rhombohedral CO2 in R-3c, #167 by GW (G0W0 from r²SCAN) => theoretical band gap 10.78 eV
monoclinic WPbBa2O6 in C2/m, #12, with the lattice vectors of Ba2CaWO6 by PBEsol => theoretical band gap 1.29 eV
SrPtGa2Sn in I4mm, at 10 GPa by MS0 => theoretical band gap 0.00 eV
monoclinic Ta2InYO8 in P2, #3 by r2SCAN => theoretical band gap 4.18 eV